Simulation summary

surface reaction CH3OH(ads) + O(ads) → CH3O(ads) + OH(ads) on Ru(0001) by rev-vdW-DF2 (remark: this method missed its lab check) => E_a relative to separately adsorbed reactants 0.47 eV
surface reaction CH2C(C)O(ads) + O(ads) → CHC(C)O(ads) + OH(ads) on Mo(111) by r2SCAN+rVV10//rev-vdW-DF2 (remark: the same calculation in rev-vdW-DF2 missed its lab check; the barrier may be too low, as DFT didn't follow the whole path) => E_a relative to separately adsorbed reactants 1.30 eV